Relaxed structures from a DFT study of RuO4 adsorbed on bare hexagonal La2O3(0001)

They can include metastable forms and reference structures, such as a clean host or a free molecule. Learned potentials proposed many of the starting structures, and made any amorphous part.

A slab (La36O58Ru), relaxed in r2SCAN+rVV10 with the first 45 atoms held:
95
Lattice="11.7859 0 0 -5.893 10.2069 0 0 0 27" pbc="T T F"
O 1.963 1.134 5
O 5.891 1.134 5
O 9.82 1.134 5
O -0.001 4.536 5
O 3.927 4.536 5
O 7.856 4.536 5
O -1.966 7.938 5
O 1.963 7.938 5
O 5.891 7.938 5
La -0.001 2.267 5.603
La 3.928 2.267 5.603
La 7.856 2.267 5.603
La -1.965 5.67 5.603
La 1.963 5.67 5.603
La 5.892 5.67 5.603
La -3.93 9.072 5.603
La -0.001 9.072 5.603
La 3.928 9.072 5.603
O 3.926 0 7.106
O 7.855 0 7.106
O 11.784 0 7.106
O 1.962 3.402 7.106
O 5.891 3.402 7.106
O 9.819 3.402 7.106
O -0.002 6.805 7.106
O 3.926 6.805 7.106
O 7.855 6.805 7.106
La 1.96 1.131 8.585
La 5.888 1.131 8.585
La 9.817 1.131 8.585
La -0.005 4.533 8.585
La 3.924 4.533 8.585
La 7.853 4.533 8.585
La -1.969 7.936 8.585
La 1.96 7.936 8.585
La 5.888 7.936 8.585
O -0.004 2.265 9.241
O 3.924 2.265 9.241
O 7.853 2.265 9.241
O -1.968 5.668 9.241
O 1.96 5.668 9.241
O 5.889 5.668 9.241
O -3.933 9.07 9.241
O -0.004 9.07 9.241
O 3.924 9.07 9.241
O 1.953 1.135 11.042
O 5.89 1.141 11.019
O 9.824 1.135 11.042
O -0.004 4.526 11.042
O 3.92 4.532 11.02
O 7.857 4.53 11.021
O -1.978 7.932 11.019
O 1.968 7.93 11.02
O 5.889 7.941 11.021
La -0.004 2.265 11.676
La 3.934 2.268 11.682
La 7.844 2.268 11.682
La -1.976 5.674 11.682
La 1.967 5.674 11.682
La 5.889 5.668 11.695
La -3.93 9.061 11.682
La -0.004 9.07 11.682
La 3.922 9.061 11.682
O -0.009 6.832 13.138
O -1.94 10.193 13.137
O 1.936 10.185 13.138
O 1.988 3.412 13.177
O 5.888 3.425 13.163
O 9.793 3.417 13.177
O 3.947 6.788 13.164
O 7.831 6.787 13.163
O 5.886 10.175 13.176
La 1.961 1.133 14.648
La 9.818 1.13 14.648
La -0.006 4.534 14.648
La 5.887 1.117 14.661
La 3.86 4.497 14.681
La 7.917 4.497 14.681
La -1.955 7.942 14.661
La 1.949 7.944 14.66
La 5.889 8.01 14.681
O 3.918 2.236 15.23
O 7.86 2.234 15.223
O -0.004 2.266 15.228
O -1.939 5.678 15.231
O 1.929 5.678 15.224
O -3.908 9.092 15.222
O 3.902 9.09 15.229
O 5.888 5.668 15.329
O -0.004 9.07 15.275
O 4.406 4.819 17.208
O 7.364 4.806 17.207
O 5.895 7.376 17.207
Ru 5.889 5.668 17.458
O 5.89 5.67 19.156
